{"formula": "MoSiC2", "sg": "P3m1", "case": "Sb dopant on a Si site (SbSi) (site 3 of 3), 1/12 substitution", "xc": "PBEsol", "lattice constant a [Å]": 3.110, "lattice constant c [Å]": 16.62, "mean distance from the doped site to its 4 nearest neighbours [Å]": 2.091, "change in volume per atom [%]": 1.588}
{"formula": "ordered Mg0.25Hg0.75O", "sg": "P3m1", "xc": "PBEsol", "lattice constant a [Å]": 3.454, "lattice constant c [Å]": 12.20, "density [g/cm³]": 9.094, "mean distance to the nearest neighbour [Å]": 2.099, "mean distance from O to its nearest neighbour [Å]": 2.082}
{"formula": "TiVGe4", "sg": "F222", "xc": "SevenNet-l3i5 (machine-learned potential)", "lowest optical phonon at the zone centre (negative if imaginary) [cm⁻¹]": 72.17}
{"formula": "potassium plumbate", "sg": "Cmcm", "xc": "PBEsol", "energy of formation [eV/atom]": -1.28}
{"formula": "YTeF", "sg": "P4/nmm", "case": "(100) surface, film 12.2 angstroms in thickness", "xc": "LDA", "electron affinity [eV]": 3.92}
{"formula": "InAlN2", "sg": "P3m1", "case": "C substituting for N (next to 1 Al and 3 In), 25% C", "xc": "r2SCAN", "lattice constant a [Å]": 3.289, "lattice constant c [Å]": 5.633, "mean distance from the doped site to its 4 nearest neighbours [Å]": 2.127, "change in volume per atom [%]": 2.000}
{"formula": "stishovite (silica)", "case": "(100) surface, film 6.3 angstroms in thickness", "lab value": "SiO2 (amorphous): ionisation energy = 9.4 eV", "xc": "r2SCAN", "ionization energy [eV]": 9.15}
{"formula": "ZrSSe", "sg": "C2/m", "case": "2D sheet, 2-layer", "xc": "HSE06@PBE", "ionization energy [eV]": 6.31}